DFT results

According to r2SCAN+U, tetragonal K₃Co₄O₈ (potassium cobalt oxide) (P4̄, No. 81) has a crystal density of 3.33 g/cm^3. According to r2SCAN+rVV10, tetragonal Tl₂HgGeO₄ (I4̄2m, No. 121) has a crystal density of 9.21 g/cm^3, an energy above the convex hull of competing phases of 151 meV per atom and an atomisation energy per atom of 3.59 eV/atom. According to DFT (PBE), tetragonal La₃UGe₈ (lanthanum uranium germanide) (P4̄m2, No. 115) has a crystal density of 7.25 g/cm^3, an energy above the convex hull of competing phases of 113 meV per atom, an atomisation energy per atom of 4.58 eV/atom and a density of states at the Fermi energy of 0.78 per eV per atom. According to DFT (PBEsol), trigonal ZnBe₂N₂ (zinc beryllium nitride) (P3̄m1, No. 164) has a crystal density of 4.47 g/cm^3. At the r2SCAN+U level, Mn(AsF6)F2 (C2) shows a crystal density of 3.76 g/cm^3 and an energy above the convex hull of competing phases of 71 meV per atom. According to DFT (PBE), rhombohedral KVTe₂ (potassium vanadium telluride) (R3̄m, No. 166) has a crystal density of 4.79 g/cm^3, an energy above the convex hull of competing phases of 22 meV per atom, an atomisation energy per atom of 3.35 eV/atom and a density of states at the Fermi energy of 1.13 per eV per atom. Experiment gives Bi2O3 (P-421c) a density of 9.14 g/cm³ (β, tetragonal). Experiment gives Bi2O3 (P21/c) a cohesive energy of 3.61 eV per atom (heats of formation). At the r2SCAN+rVV10 level, tetragonal bismuth sesquioxide (Bi₂O₃) (P4̄2₁c, No. 114) shows a crystal density of 9.25 g/cm^3, an energy above the convex hull of competing phases of 13 meV per atom and an atomisation energy per atom of 4.06 eV/atom. According to r2SCAN+rVV10, orthorhombic (H₃O)I·H₂O (Pmc2₁, No. 26) has a crystal density of 2.73 g/cm^3 and an atomisation energy per atom of 3.20 eV/atom. At the HSE06 hybrid DFT level, monoclinic Cu₃O₄ (copper oxide) (P2₁/c, No. 14) shows a crystal density of 5.85 g/cm^3. At the r2SCAN+rVV10 level, trigonal LaCoI (lanthanum cobalt iodide) (P3̄m1, No. 164) shows a crystal density of 6.10 g/cm^3, an energy above the convex hull of competing phases of 63 meV per atom, an atomisation energy per atom of 4.39 eV/atom and a density of states at the Fermi energy of 0.34 per eV per atom. At the DFT (PBE) level, tetragonal La-Rh-Sn compound LaRh₂Sn₂ (P4/nmm, No. 129) shows a crystal density of 8.69 g/cm^3, an energy above the convex hull of competing phases of -27 meV per atom, an atomisation energy per atom of 5.14 eV/atom and a density of states at the Fermi energy of 0.70 per eV per atom. According to r2SCAN+rVV10, triclinic Ra₂PbSn₂S₅ (radium lead tin sulfide) (P1̄, No. 2) has a crystal density of 6.06 g/cm^3, an energy above the convex hull of competing phases of 18 meV per atom and an atomisation energy per atom of 4.16 eV/atom.